First-principles data

intermetallic CaMg₅La₂ (I4/mmm, tetragonal)
functional: r2SCAN+SOC
remark: doubtful: it includes the strain energy of another functional's geometry
ΔEf: -0.08 eV atom⁻¹

Mo2WVSe5Te3 (Pm)
functional: PET-MAD-S 1.6 (machine-learned potential)
remark: doubtful: it includes the strain energy of another functional's geometry
ΔEf: -0.55 eV atom⁻¹